{"compound": "hexagonal Hf3Ir2In3", "space_group": "P-62m", "method": "DFT (r2SCAN)", "shear modulus G [GPa]": 64.7, "modulus of elasticity [GPa]": 169, "Poisson coefficient": 0.30, "theoretical density [g cm⁻³]": 13.3, "B [GPa]": 143, "A^U": 0.39}
{"compound": "monoclinic Y2CuS4", "space_group": "P2_1/c", "method": "DFT (r2SCAN)", "shear modulus G [GPa]": 25.8, "modulus of elasticity [GPa]": 68.4, "Poisson coefficient": 0.33, "theoretical density [g cm⁻³]": 4.43, "B [GPa]": 59.4, "A^U": 1.7}
{"compound": "orthorhombic Li13Si4", "space_group": "Pbam", "method": "DFT (r2SCAN)", "shear modulus G [GPa]": 28.6, "modulus of elasticity [GPa]": 66.4, "Poisson coefficient": 0.16, "theoretical density [g cm⁻³]": 1.27, "B [GPa]": 32.8, "A^U": 0.18, "lab value": "density = 1.24 g/cm³"}
{"compound": "monoclinic Sr5YSe6", "space_group": "C2/m", "method": "r²SCAN+rVV10", "shear modulus G [GPa]": 34.2, "modulus of elasticity [GPa]": 84.2, "Poisson coefficient": 0.23, "theoretical density [g cm⁻³]": 4.80, "B [GPa]": 52.4, "A^U": 0.91}
{"compound": "Cu4NiSi2S7", "space_group": "P1", "method": "DFT (r2SCAN)", "shear modulus G [GPa]": 39.2, "modulus of elasticity [GPa]": 102, "Poisson coefficient": 0.31, "theoretical density [g cm⁻³]": 4.05, "B [GPa]": 88.3, "A^U": 0.80}
{"compound": "rhombohedral CaNiCuGa", "space_group": "R3m", "method": "DFT (r2SCAN)", "shear modulus G [GPa]": 32.9, "modulus of elasticity [GPa]": 85.4, "Poisson coefficient": 0.30, "theoretical density [g cm⁻³]": 5.25, "B [GPa]": 65.2, "A^U": 2.5}
{"compound": "monoclinic Ca2P2O7", "space_group": "C2/m", "method": "DFT (r2SCAN)", "shear modulus G [GPa]": 46.7, "modulus of elasticity [GPa]": 121, "Poisson coefficient": 0.30, "theoretical density [g cm⁻³]": 2.94, "B [GPa]": 98.4, "A^U": 1.8, "lab value": "Ca2P2O7 (phase not stated): density = 3.09 g/cm³ (288 to 298 K)"}
{"compound": "monoclinic Mg8NiZn2", "space_group": "C2/m", "method": "DFT (r2SCAN)", "shear modulus G [GPa]": 28.3, "modulus of elasticity [GPa]": 71.6, "Poisson coefficient": 0.26, "theoretical density [g cm⁻³]": 3.04, "B [GPa]": 50.1, "A^U": 0.76}